Simulation summary

| crystal | space group | method | remark | undoped a-axis Seebeck coefficient at 600 K [μV K⁻¹] | undoped a-axis Seebeck coefficient at 900 K [μV K⁻¹] | intrinsic Sbb(600 K) [μV K⁻¹] | intrinsic Sbb(900 K) [μV K⁻¹] | intrinsic Scc(600 K) [μV K⁻¹] | intrinsic Scc(900 K) [μV K⁻¹] |
|---|---|---|---|---|---|---|---|---|---|
| orthorhombic PbS | Cmcm | r2SCAN + spin-orbit coupling | The undoped crystal's own electrons and holes change the coefficient by 10 μV/K or more up to 10¹⁸ per cm³ at 900 K, and the second set's often at heavier doping and lower temperature too. Those values hang on the gap, and on giving electrons and holes the same relaxation time. r2SCAN usually makes a gap too narrow. HSE06 gives these bands a gap of 1.29 eV | 602 | 447 | -1039 | -769 | 346 | 236 |